r2SCAN run on AgAl4 (space group I4/mmm) finished: number of electrons in occupied 4d states per Ag atom = 9.7, Ag 4d-band center vs. EF (occupied states) = -6.00 eV, number of electrons in occupied 3p states per Al atom = 2.2, Al 3p-band center vs. EF (occupied states) = -4.46 eV
r2SCAN run on Sc4NiPt2 (space group R-3m) finished: number of electrons in occupied 3d states per Sc atom = 1.8, Sc 3d-band center vs. EF (occupied states) = -2.45 eV, number of electrons in occupied 3d states per Ni atom = 8.9, Ni 3d-band center vs. EF (occupied states) = -2.03 eV, number of electrons in occupied 5d states per Pt atom = 8.9, Pt 5d-band center vs. EF (occupied states) = -4.25 eV
r2SCAN run on Cr3GeN (space group P-421m) finished: number of electrons in occupied 3d states per Cr atom = 4.9, Cr 3d-band center vs. EF (occupied states) = -2.44 eV, number of electrons in occupied 4s states per Ge atom = 1.4, Ge 4s-band center vs. EF (occupied states) = -9.54 eV, number of electrons in occupied 4p states per Ge atom = 3.1, Ge 4p-band center vs. EF (occupied states) = -3.63 eV
r2SCAN run on YbMgGa4 (space group P-6m2) finished: number of electrons in occupied 5d states per Yb atom = 2.2, Yb 5d-band center vs. EF (occupied states) = -3.98 eV, number of electrons in occupied 4f states per Yb atom = 13.7, Yb 4f-band center vs. EF (occupied states) = -0.51 eV, number of electrons in occupied 4s states per Ga atom = 1.0, Ga 4s-band center vs. EF (occupied states) = -7.12 eV
r2SCAN+U run on TlAgPuCl6 (space group P-31c) finished: number of electrons in occupied 5f states per Pu atom = 4.8, mean energy of the filled plutonium 5f states measured from the valence band edge = -2.41 eV, number of electrons in occupied 3p states per Cl atom = 5.4, mean energy of the filled chlorine 3p states measured from the valence band edge = -2.46 eV
r2SCAN run on Sc8CTe4S3 (space group R-3m) finished: number of electrons in occupied 3d states per Sc atom = 1.9, Sc 3d-band center vs. EF (occupied states) = -2.97 eV, number of electrons in occupied 2p states per C atom = 3.5, C 2p-band center vs. EF (occupied states) = -2.90 eV, number of electrons in occupied 5s states per Te atom = 1.7, Te 5s-band center vs. EF (occupied states) = -12.23 eV
r2SCAN run on Y6GeP2Se3 (space group C2/m) finished: number of electrons in occupied 4d states per Y atom = 2.0, number of electrons in occupied 4s states per Ge atom = 1.3, Ge 4s-band center vs. EF (occupied states) = -8.44 eV, number of electrons in occupied 4p states per Ge atom = 3.3, Ge 4p-band center vs. EF (occupied states) = -1.91 eV, number of electrons in occupied 3p states per P atom = 4.0
r2SCAN run on NbMn4P2 (space group P42/mnm) finished: number of electrons in occupied 4d states per Nb atom = 4.4, Nb 4d-band center vs. EF (occupied states) = -2.89 eV, number of electrons in occupied 3d states per Mn atom = 5.9, Mn 3d-band center vs. EF (occupied states) = -2.51 eV, number of electrons in occupied 3p states per P atom = 3.8, P 3p-band center vs. EF (occupied states) = -5.50 eV